First-principles data

When a (111)-oriented surface of OsCa<sub>2</sub>H<sub>6</sub> [Fm-3m] (16.5 Å thick film) is calculated with r2SCAN (remark: doubtful: it includes the strain energy of another functional's geometry), the specific surface energy is 0.6 J/m².